Computed values

crystal; symmetry; experimental value; theory; remark; result
RuSiP3O11; R-3c; -; DFT-HSE06; -; computed minimum direct band gap 2.54 eV
Na2La2Ti3O10; I4/mmm; band gap 3.5 eV (powder); GW (G0W0 from r2SCAN); -; "computed minimum direct band gap 4.31 eV; Z_VBM 0.75; quasiparticle weight at the conduction band minimum 0.76; computed band gap including spin-orbit coupling 4.12 eV; computed SOC-corrected minimum direct gap 4.27 eV"
V3BrCl7; Cm; -; DFT-HSE06; -; computed minimum direct band gap 1.09 eV
DyFeGe2O7; C2/m; -; DFT-HSE06; 4f levels left out; computed minimum direct band gap 4.19 eV
Mg2ZnNiO4; P2/m; -; r2SCAN+U; -; computed minimum direct band gap 3.90 eV
KInCl2F2; P4/mmm; -; DFT-HSE06; -; "computed minimum direct band gap 5.04 eV; computed band gap including spin-orbit coupling 4.77 eV"
PbCu2MnCl8; P-1; -; DFT-HSE06; -; computed minimum direct band gap 0.31 eV
Na3RhTi2S6; C2/m; -; DFT-HSE06; -; computed minimum direct band gap 1.00 eV
Na2V3SeS6; Amm2; -; DFT-HSE06; -; computed minimum direct band gap 1.10 eV
Pa2H4Te3; C2/m; -; DFT-r2SCAN; -; "computed minimum direct band gap 0.76 eV; computed band gap including spin-orbit coupling 0.47 eV"
quadruple perovskite DyCu3Fe4O12; Im-3; -; r2SCAN+U; 4f levels left out; computed minimum direct band gap 0.96 eV
ThBr3Cl; C2/m; -; r2SCAN+rVV10; -; "computed minimum direct band gap 3.52 eV; computed band gap including spin-orbit coupling 3.51 eV"
PrSmO2Cl2; P4mm; -; DFT-r2SCAN; 4f levels left out; computed minimum direct band gap 5.20 eV
LaPrCu2O2S2; P4mm; -; DFT-r2SCAN; 4f levels left out; computed minimum direct band gap 2.09 eV
Ba3NBr3; C2/m; -; DFT-HSE06; -; "computed minimum direct band gap 2.64 eV; computed band gap including spin-orbit coupling 2.51 eV"
RbAg2BrCl2; P21/m; -; DFT-HSE06; -; "computed minimum direct band gap 3.19 eV; computed band gap including spin-orbit coupling 3.16 eV"
Cu2In2TeS3; C2; -; DFT-HSE06; -; "computed minimum direct band gap 1.04 eV; computed band gap including spin-orbit coupling 0.99 eV; computed SOC-corrected minimum direct gap 0.99 eV"
C5H4NO3PSn; P21/c; -; DFT-HSE06; -; "computed minimum direct band gap 3.91 eV; computed band gap including spin-orbit coupling 3.89 eV; computed SOC-corrected minimum direct gap 3.91 eV"
Ga2PaBr6; R-3; -; DFT-HSE06; -; computed minimum direct band gap 3.14 eV
GaTaVO6; P42nm; -; DFT-HSE06; -; "computed minimum direct band gap 3.19 eV; computed band gap including spin-orbit coupling 3.17 eV"
CaTe2O5; P21/c; -; DFT-HSE06; -; "computed minimum direct band gap 4.82 eV; computed band gap including spin-orbit coupling 4.70 eV; computed SOC-corrected minimum direct gap 4.80 eV"
LaSe2I2; P-1; -; DFT-HSE06; -; "computed minimum direct band gap 2.06 eV; computed band gap including spin-orbit coupling 1.98 eV; computed SOC-corrected minimum direct gap 2.03 eV"
BaAuF6; P-1; -; GW (G0W0 from r2SCAN); -; "computed minimum direct band gap 3.64 eV; Z_VBM 0.74; quasiparticle weight at the conduction band minimum 0.75"
SeS (selenium monosulfide); P212121; -; DFT-HSE06; -; "computed minimum direct band gap 2.22 eV; computed band gap including spin-orbit coupling 2.08 eV"